| Crystal | Symmetry | System | Method | Remark | Result |
|---|---|---|---|---|---|
| Pb4Sn3Se2Te5 | Cm | Sb substituting for Pb (site 4 of 4), 1 in 12 | DFT (r2SCAN) | doubtful | lattice constant a 7.741 Å; lattice parameter c 26.25 Å; ΔV_atom/V_atom -0.197 % |
| SrBi2S4 | Cmcm | O_S center (next to 4 Bi), 1 in every 16 substituted | DFT (r2SCAN) | doubtful: the cell's symmetry or starting geometry may have kept it from a lower structure | lattice constant a 4.022 Å; b lattice parameter 13.18 Å; lattice parameter c 13.74 Å; average nearest-neighbor distance at the 4-coordinate dopant site 2.631 Å; ΔV_atom/V_atom -1.400 % |
| TlHfS2F | P21/m | - | hybrid DFT (HSE06) | - | lattice constant a 8.010 Å; b lattice parameter 3.694 Å; lattice parameter c 8.630 Å |
| PtNi5Al6 | P4/mmm | - | DFT (r2SCAN) | - | lattice constant a 2.876 Å; lattice parameter c 17.67 Å |
| ordered ZnS0.5Te0.5 | R3m | - | DFT (r2SCAN) | - | lattice constant a 4.075 Å; lattice parameter c 39.96 Å |
| K2CuCoH6 | P-3m1 | - | hybrid DFT (HSE06) | - | lattice constant a 5.612 Å; lattice parameter c 4.721 Å; density 2.666 g cm⁻³; average nearest-neighbour interatomic distance 1.852 Å; smallest interatomic separation 1.563 Å |
| SnCuCr4Se8 | I-4m2 | Cl substituting for Se (next to 3 Cr and 1 Cu), 1 in 16 | DFT-PBEsol | - | lattice constant a 7.490 Å; lattice parameter c 10.60 Å; average nearest-neighbor distance at the 4-coordinate dopant site 2.646 Å; ΔV_atom/V_atom 1.609 % |
| ordered In2S1.5SeTe0.5 | Cm | - | r²SCAN+D3(BJ) | - | lattice constant a 6.958 Å; b lattice parameter 3.906 Å; lattice parameter c 18.91 Å |